a free-standing (011) film of 8 cation layers cut from polar orthorhombic (Pca21) HfO2, polar axis c, with 3 × (O replaced by NH) on each face per 37 Å² cell
functional: LDA on r²SCAN+rVV10 geometries
remark: not checked against measurements; includes the effect of the field from its faces' net charge
slab excess energy over the bulk crystal and isolated NH3 and H2O at 0 K, divided by the combined area of both faces: 3.145 J/m2
excess energy over the bulk monoclinic (P21/c) polymorph and free NH3 and H2O molecules at 0 K: 959.7 meV per cation

free-standing (001) slab of tetragonal (P42/nmc) ZrO2 with 8 cation layers, indexed on a 3.6 × 3.6 × 5.2 Å cell, in-plane lattice relaxed, with areas as cut, bare
functional: HSE06 on r²SCAN+rVV10 geometries
remark: not checked against measurements; the film left that phase as it relaxed, and what it became depends on the search
surface excess energy per unit area relative to the parent crystal, averaged over both sides: 0.884 J/m2
energy difference E − Em (m: bulk monoclinic P21/c phase): 273.5 meV per cation
vacuum-level difference ΔE_vac between the two sides (absolute value): 0.00 eV

free-standing (112) slab of tetragonal (P42/nmc) Hf0.5Zr0.5O2 with 5 cation layers, indexed on a 3.6 × 3.6 × 5.2 Å cell, Hf and Zr in alternate planes, bare
functional: one-shot HSE06 on r²SCAN+rVV10 orbitals and geometries
remark: not checked against measurements; the film left that phase as it relaxed, and what it became depends on the search
surface excess energy per unit area relative to the parent crystal, averaged over both sides: 1.525 J/m2
energy difference E − Em (m: bulk monoclinic P21/c phase): 824.1 meV per cation